According to VASP (PBEsol, Makov-Payne), threefold vacancy beside Sn in HfO2 at Δμ(O) = −3.9 eV has a thermal ionization energy of the first trapped electron of 1.80 eV, an optical trap depth of the first electron of 3.15 eV, a U value of the defect of -0.512 eV and an E_b of 0.393 eV.